Computed values

monoclinic ReMoTaSe6 (space group Cm, No. 8) | rVV10 (remark: without LO-TO splitting) | highest optical phonon frequency at Γ 307 cm-1
monoclinic Co2Sc2Si (space group C2/c, No. 15) | DFT (PBEsol) (remark: without LO-TO splitting) | highest optical phonon frequency at Γ 399 cm-1